First-principles data

Calculations on a C atom (bonded to 3 H and C; one of 6 alike) of intact adsorbed SiH2(NHtBu)2 on clean (0001) surface of ruthenium (adsorbed at a surface density of 0.63 × 10¹⁴ per cm²) with RPBE ΔSCF on r2SCAN+rVV10 geometries (remark: not checked against measurements; at best metastable, as a reacted form is lower) yield a core-level C 1s binding-energy shift (relative to C bonded to 3 H and C in gaseous SiH2(NHtBu)2, after adding the adsorbate-free surface's work function) of -0.48 eV. With r2SCAN ΔSCF on r2SCAN+rVV10 geometries, we obtain for a C atom (in C4H11HfN2; bonded to 3 H and N; one of 3 alike) of the adsorbed product of the step O-Hf(NMe2)3* → O-Hf(NMe2)(NMeCH2)* + HNMe2 (earlier: Hf(NMe2)4 binds at O-H and loses NMe2 as HNMe2) on hydroxylated monoclinic HfO2(-111), with 2.3 terminal OH and 2.3 bridging OH per nm² (coverage 0.76 per nm²) (remark: not checked against measurements; the product may have lower forms) a C 1s CLS referenced to C bonded to 3 H and N in free Hf(NMe2)4, average of 8 like atoms of -0.36 eV, a ground-state (initial-state) contribution to the C 1s binding-energy shift relative to C bonded to 3 H and N in gaseous Hf(NMe2)4, averaged over 8 such atoms of 0.75 eV and a C 1s CLS final-state contribution (ref. C bonded to 3 H and N, gaseous Hf(NMe2)4, mean over 8 such atoms) of -1.11 eV. Calculations on a C atom (bonded to 1 H at 1.09 Å and 3 Si at 1.85 to 1.86 Å; bonded to the added H; 3.9 Å into the 4H-SiC from the interface at the Si face (0001) of 4H-SiC) at a Si vacancy with added 2 H (charge -2; 3.4 Å into the 4H-SiC from the interface at the Si face (0001) of 4H-SiC) in a stack of SiO2 on the {0001} faces of 4H-SiC with r2SCAN ΔSCF on HSE06 geometries (remark: atoms' shifts narrowly missed their lab check; one small model of the interface) yield a XPS binding-energy shift of C 1s from the same atom's defect-free value of -0.96 eV. Calculations on a C atom (bonded to H, 2 C and Mg; C-C 1.40 to 1.43 Å, C-Mg 2.42 Å) of intact adsorbed MgCp2 on a-Al2O3 with F coverage of 7.2 nm⁻² (adsorbed at a surface density of 0.90 × 10¹⁴ per cm²) with HSE06 ΔSCF on r2SCAN+rVV10 geometries (remark: not checked against measurements; one small patch, and a learned potential made the glass; the surface is metastable, as it has a lower form; partly dissociated, with a bond stretched by over 18%; a bond of the surface opens) yield a ΔBE(C 1s) vs. C bonded to H, 2 C and Mg in MgCp2(g) of 0.89 eV. With r2SCAN ΔSCF on r2SCAN+rVV10 geometries, we obtain for a C atom (in C5H14InO; bonded to 3 H and In; one of 2 alike) of reacted InMe2(OiPr) (turned into C5H14InO (with H from the slab, on O)) on α-cristobalite SiO2(101) with 4.9 single silanols per nm² (coverage 0.61 per nm²) (remark: not checked against measurements; other products may be lower) a core-level C 1s binding-energy shift (relative to C bonded to 3 H and In in gaseous InMe2(OiPr)) of -0.27 eV and an initial-state part of the C 1s shift (relative to C bonded to 3 H and In in gaseous InMe2(OiPr)) of 0.34 eV. Calculations on a C atom (in C5H2F6O2; bonded to 2 C and O) of reacted hexafluoroacetylacetone (enol) (inserted into a surface Si-Si bond) on NH2/H-terminated Si(100)-(2×1) (one of each per dimer, all NH2 on the same side of the dimer row) (adsorbed at a surface density of 0.85 × 10¹⁴ per cm²) with PBEsol ΔSCF on r2SCAN+rVV10 geometries (remark: not checked against measurements; other products may be lower; less sure, as electrons probably drifted into a level that the hole pulls down) yield a C 1s binding energy shift relative to C bonded to O and 2 C in gas-phase Hhfac (heavy-atom neighbors at 1.31, 1.36 and 1.52 Å) of -3.21 eV. Calculations on a C atom (in C3H9Si; bonded to 3 H and Si; one of 3 alike) of reacted SiHMe3 (split into C3H9Si (on Pt) and H (on Pt)) on clean (111) surface of platinum (adsorbed at a surface density of 0.94 × 10¹⁴ per cm²) with r2SCAN ΔSCF on r2SCAN+rVV10 geometries (remark: not checked against measurements; other products may be lower) yield a core-level C 1s binding-energy shift (relative to C bonded to 3 H and Si in gaseous SiHMe3, after adding the adsorbate-free surface's work function) of -1.16 eV, an initial-state part of the C 1s shift (relative to C bonded to 3 H and Si in gaseous SiHMe3, after adding the adsorbate-free surface's work function) of 0.88 eV and a final-state (screening) part of the C 1s shift (relative to C bonded to 3 H and Si in gaseous SiHMe3, after adding the adsorbate-free surface's work function) of -2.04 eV. Calculations on a C atom (in C2H6N; bonded to 3 H and N; one of 4 alike) of the adsorbed product of the step Ti(NMe2)3* → Ti(NMe2)2* + NMe2* (earlier: Ti(NMe2)4 dissociates at its bond to NMe2) on clean (111) surface of copper (adsorbed at a surface density of 1.14 × 10¹⁴ per cm²) with PBEsol ΔSCF on r2SCAN+rVV10 geometries (remark: not checked against measurements; the product may have lower forms) yield a core-level C 1s binding-energy shift (relative to C bonded to 3 H and N in gaseous Ti(NMe2)4, a mean over 8 such atoms, after adding the adsorbate-free surface's work function) of -0.75 eV. With r2SCAN ΔSCF on r2SCAN+rVV10 geometries, we obtain for a C atom (bonded to H, 2 C and Hf, and to Mo of the surface) of intact adsorbed HfCp(NMe2)3 on clean (110) surface of molybdenum (adsorbed at a surface density of 0.89 × 10¹⁴ per cm²) (remark: not checked against measurements; partly dissociated, with a bond stretched by over 18%) a core-level C 1s binding-energy shift (relative to C bonded to H, 2 C and Hf in gaseous HfCp(NMe2)3, after adding the adsorbate-free surface's work function) of -1.30 eV, an initial-state part of the C 1s shift (relative to C bonded to H, 2 C and Hf in gaseous HfCp(NMe2)3, after adding the adsorbate-free surface's work function) of 1.29 eV and a final-state (screening) part of the C 1s shift (relative to C bonded to H, 2 C and Hf in gaseous HfCp(NMe2)3, after adding the adsorbate-free surface's work function) of -2.59 eV. Calculations on a C atom (bonded to 3 F and C; one of 2 alike) of intact adsorbed hexafluoroacetylacetone (enol) on bare β-Si3N4(0001) (coverage 0.67 per nm²) with r2SCAN ΔSCF on r2SCAN+rVV10 geometries (remark: not checked against measurements; the surface is metastable, as it has a lower form; at best metastable, as a reacted form is lower) yield a core-level C 1s binding-energy shift relative to C bonded to 3 F and C in gaseous Hhfac, a mean over 2 such atoms of -1.33 eV, an initial-state part of the C 1s shift (relative to C bonded to 3 F and C in gaseous Hhfac, a mean over 2 such atoms) of -0.09 eV and a final-state (screening) part of the C 1s shift (relative to C bonded to 3 F and C in gaseous Hhfac, a mean over 2 such atoms) of -1.24 eV. With HSE06 ΔSCF on r2SCAN+rVV10 geometries, we obtain for a C atom (bonded to H and 2 C; one of 2 alike) of intact adsorbed pyrrole on hydroxylated m-ZrO2(-111) at a bridging OH coverage of 4.5 nm⁻² (adsorbed at a surface density of 0.75 × 10¹⁴ per cm²) (remark: not checked against measurements) a core-level C 1s binding-energy shift (relative to C bonded to H and 2 C in gaseous pyrrole) of -0.76 eV. With PBEsol ΔSCF on r2SCAN+rVV10 geometries, we obtain for a C atom (in C2H5Zn; bonded to 2 H, C and Zn) of the adsorbed product of the step C-H* + ZnEt2 → C-ZnEt* + C2H6 on diamond(111), with one H on each top C atom (adsorbed at a surface density of 1.14 × 10¹⁴ per cm²) (remark: not checked against measurements; the product may have lower forms) a C 1s chemical shift relative to C bonded to 2 H, C and Zn in gas-phase Zn(C2H5)2 of -1.58 eV. Calculations on a C atom (bonded to 3 H and N; one of 8 alike) of intact adsorbed Ti(NMe2)4 on Ir(111) with one fcc-bound O atom per four top-layer Ir atoms (2×2 periodicity) (adsorbed at a surface density of 0.98 × 10¹⁴ per cm²) with RPBE ΔSCF on r2SCAN+rVV10 geometries (remark: not checked against measurements; partly dissociated, with a bond stretched by over 18%) yield a core-level C 1s binding-energy shift (relative to C bonded to 3 H and N in gaseous Ti(NMe2)4, a mean over 8 such atoms, after adding the adsorbate-free surface's work function) of -0.69 eV. Calculations on a C atom (in C2H5Al; bonded to 2 H and Al, and to 2 Ta of the surface) of reacted AlMe2Cl (split into C2H5Al (on Ta), H (on Ta) and Cl (on Ta)) on clean (110) surface of tantalum (adsorbed at a surface density of 0.81 × 10¹⁴ per cm²) with PBEsol ΔSCF on r2SCAN+rVV10 geometries (remark: not checked against measurements; other products may be lower) yield a vacuum-referenced C 1s BE shift (adsorbate-free substrate's work function added) from the vapor-phase Me2AlCl value for C with bonds to 3 H and Al of -1.73 eV. With RPBE ΔSCF on r2SCAN+rVV10 geometries, we obtain for a C atom (in C6H5S; bonded to H and 2 C, and to Co of the surface; C-C 1.43 to 1.44 Å, C-surface Co 2.32 Å; one of 2 alike) of reacted PhSH (split into C6H5S (on Co) and H (on Co)) on bare Co(0001) (coverage 1.19 per nm²) (remark: not checked against measurements; other products may be lower) a core-level C 1s binding-energy shift (relative to C bonded to H and 2 C in gaseous PhSH, C-C 1.39 to 1.40 Å, after adding the adsorbate-free surface's work function) of -0.74 eV. With r2SCAN ΔSCF on r2SCAN+rVV10 geometries, we obtain for a C atom (bonded to H and 2 C, and to Ni of the surface; one of 2 alike) of adsorbed MgCp2 (with a ligand detached from its metal) on bare NiSi(010), in the setting Pnma, whose b is the shortest axis (coverage 0.89 per nm²) (remark: not checked against measurements; the thin slab distorts; the surface is metastable, as it has a lower form; partly dissociated, with a bond stretched by over 18%; at best metastable, as a reacted form is lower) a core-level C 1s binding-energy shift (relative to C bonded to H, 2 C and Mg in gaseous MgCp2, after adding the adsorbate-free surface's work function) of -1.03 eV, an initial-state part of the C 1s shift (relative to C bonded to H, 2 C and Mg in gaseous MgCp2, after adding the adsorbate-free surface's work function) of 1.61 eV and a final-state (screening) part of the C 1s shift (relative to C bonded to H, 2 C and Mg in gaseous MgCp2, after adding the adsorbate-free surface's work function) of -2.64 eV. With r2SCAN ΔSCF on r2SCAN+rVV10 geometries, we obtain for a C atom (in C6H19N3OTa; bonded to 3 H and N; one of 6 alike) of the adsorbed product of the step O-Ta(NMe2)4* + H2O → O-Ta(NMe2)3(OH)* + HNMe2 (earlier: Ta(NMe2)5 binds at O-H and loses NMe2 as HNMe2) on InGaZnO4 (amorphous, 6.9 surface OH per nm²) (adsorbed at a surface density of 0.86 × 10¹⁴ per cm²) (remark: not checked against measurements; one small patch, and a learned potential made the glass; the surface is metastable, as it has a lower form; the product may have lower forms) a core-level C 1s binding-energy shift relative to C bonded to 3 H and N in gaseous Ta(NMe2)5 of -0.49 eV, an initial-state part of the C 1s shift (relative to C bonded to 3 H and N in gaseous Ta(NMe2)5) of 0.44 eV and a final-state (screening) part of the C 1s shift (relative to C bonded to 3 H and N in gaseous Ta(NMe2)5) of -0.93 eV. Calculations on a C atom (in CH3; bonded to 3 H, and to 3 W of the surface) of the adsorbed product of the step SiMe3* → SiMe2* + Me* (earlier: SiMe3(NMe2) dissociates at its bond to NMe2) on clean (110) surface of tungsten (adsorbed at a surface density of 0.88 × 10¹⁴ per cm²) with PBEsol ΔSCF on r2SCAN+rVV10 geometries (remark: not checked against measurements; the product may have lower forms) yield a core-level C 1s binding-energy shift (relative to C bonded to 3 H and Si in gaseous SiMe3(NMe2), after adding the adsorbate-free surface's work function) of -0.19 eV. Calculations on a C atom (bonded to H, N and C; one of 2 alike) of intact adsorbed pyridine on clean In0.5Ga0.5As(110) (adsorbed at a surface density of 0.69 × 10¹⁴ per cm²) with PBEsol ΔSCF on r2SCAN+rVV10 geometries (remark: not checked against measurements; the alloy is an ordered stand-in; less sure, as electrons probably drifted into a level that the hole pulls down) yield a ΔBE(C 1s) relative to C bonded to H, N and C in gaseous pyridine of -0.55 eV. With all-electron r2SCAN ΔSCF on r2SCAN+rVV10 geometries, we obtain for a C atom (bonded to 3 H and N; one of 2 alike) of gaseous (dimethylamino)silane (SiH3(NMe2)) (free molecule) a C 1s core-level shift with respect to C bound to 4 H atoms in gaseous CH4 of 0.69 eV. With PBEsol ΔSCF on r2SCAN+rVV10 geometries, we obtain for a C atom (in C8H13Pt; bonded to 3 H and C) of reacted Pt(MeCp)Me3 (split into C8H13Pt (on Ga and N) and CH3 (on Ga)) on clean GaN(10-10) (adsorbed at a surface density of 1.01 × 10¹⁴ per cm²) (remark: not checked against measurements; other products may be lower) a core-level C 1s binding-energy shift (relative to C bonded to 3 H and C in gaseous Pt(MeCp)Me3) of -0.64 eV. With HSE06 ΔSCF on r2SCAN+rVV10 geometries, we obtain for a C atom (in C4H10N; bonded to 2 H, N and C; one of 2 alike) of the adsorbed product of the step SiH2(NEt2)2 → SiH2(NEt2)* + NEt2* on clean wz-ZnO(10-10) surface (adsorbed at a surface density of 0.75 × 10¹⁴ per cm²) (remark: not checked against measurements; the product may have lower forms) a shift in C 1s binding energy relative to C bonded to 2 H, N and C in gas-phase SiH2(NEt2)2 (BDEAS) of -0.98 eV. Calculations on a C atom (in CH3O; bonded to 3 H and O) of reacted HCHO (turned into CH3O (with H from the slab, on Si)) on hydrogen-passivated Si0.5Ge0.5(100)-2×1 surface (one H on each dimer atom) (adsorbed at a surface density of 0.82 × 10¹⁴ per cm²) with PBEsol ΔSCF on r2SCAN+rVV10 geometries (remark: not checked against measurements; one random arrangement of the alloy; other products may be lower) yield a C 1s binding energy shift relative to C bonded to 2 H and O in gas-phase HCHO of -3.81 eV. With HSE06 ΔSCF on r2SCAN+rVV10 geometries, we obtain for a C atom (bonded to H and 2 C; one of 5 alike) of intact adsorbed aniline on clean AlN(10-10) (adsorbed at a surface density of 1.08 × 10¹⁴ per cm²) (remark: not checked against measurements) a ΔEB C 1s vs. gas-phase aniline C bonded to H and 2 C, mean over 5 such atoms of 0.44 eV. Calculations on a C atom (bonded to 2 H, N and C; one of 4 alike) of intact adsorbed Zr(NEtMe)4 on CoSi2(111) (bare, Si-Co-Si termination) (adsorbed at a surface density of 0.91 × 10¹⁴ per cm²) with r2SCAN ΔSCF on r2SCAN+rVV10 geometries (remark: not checked against measurements) yield a core-level C 1s binding-energy shift (relative to C bonded to 2 H, N and C in gaseous Zr(NEtMe)4, after adding the adsorbate-free surface's work function) of 0.16 eV. Calculations on a C atom (in C2H5Zn; bonded to 3 H and C) of the adsorbed product of the step O-H* + ZnEt2 → O-ZnEt* + C2H6 on TiN(111), with a full layer of O in the places of the next N, and H on one O in three (coverage 1.08 per nm²) with PBEsol ΔSCF on r2SCAN+rVV10 geometries (remark: not checked against measurements; an idealized termination; the product may have lower forms; the hole is probably overscreened in this small cell) yield a ΔBE (C 1s, adsorbate-free surface WF added) vs. C bonded to 3 H and C in DEZn gas of -1.25 eV. With r2SCAN ΔSCF on r2SCAN+rVV10 geometries, we obtain for a C atom (in C12H13Ru; bonded to H and 2 C, and to 2 Ru of the surface) of reacted (benzene)(1,3-cyclohexadiene)ruthenium (split into C12H13Ru (on Al and Ru) and H (on Ru)) on clean RuAl(110) (adsorbed at a surface density of 1.00 × 10¹⁴ per cm²) (remark: not checked against measurements; other products may be lower) a core-level C 1s binding-energy shift (relative to C bonded to H, 2 C and Ru in gaseous Ru(C6H6)(chd), a mean over 6 such atoms, after adding the adsorbate-free surface's work function) of -0.88 eV, an initial-state part of the C 1s shift (relative to C bonded to H, 2 C and Ru in gaseous Ru(C6H6)(chd), a mean over 6 such atoms, after adding the adsorbate-free surface's work function) of 1.88 eV and a final-state (screening) part of the C 1s shift (relative to C bonded to H, 2 C and Ru in gaseous Ru(C6H6)(chd), a mean over 6 such atoms, after adding the adsorbate-free surface's work function) of -2.76 eV.